First-principles data

At the r²SCAN level, Zr2Pb3S3 (P-6m2, no. 187) (no spin) shows a theoretical density of 7.69 g cm⁻³, an atomisation energy per atom of 4.67 eV atom⁻¹ and a density of states at the Fermi energy of 0.648 per eV per atom.
According to r²SCAN, Cs2LiScCl6 (Fm-3m) has a theoretical density of 3.24 g cm⁻³, a formation energy with respect to competing phases of 6 meV per atom and an atomisation energy per atom of 3.86 eV atom⁻¹.
According to r2SCANh, strontium tantalum oxynitride (Pmc2_1, no. 26) has a volume of 13.1 Å3/atom.
According to PBE, HfSi3C4 (P3m1) has a formation energy of -0.12 eV atom⁻¹.